Computed values

When the Ni_Zn defect in ordered Mg₀.₂₅Zn₀.₇₅Se (#215) (ordered phase of the alloy) is calculated with r2SCAN, the Bader charge of the Ni atom (defect charge +1) is 0.73 e, the Bader charge of the Ni atom (defect charge 0) is 0.74 e and the Bader charge of the Ni atom (defect charge -1) is 0.45 e.

We ran r2SCAN on the Ni_Y defect in rhombohedral YOF (#166) (remark: this charge state isn't settled) and found that its Bader charge of the Ni atom (defect charge +3) is 1.61 e.